First-principles data

Crystal & Space group & Case & Functional & Trapping energy [eV] & Level below conduction band [eV] & Distortion energy [eV] \\
\hline
Sr5Mo2N7 & P-1 & electron trapped by its own lattice distortion & DFT (r2SCAN) & 0.13 & 0.58 & 0.45 \\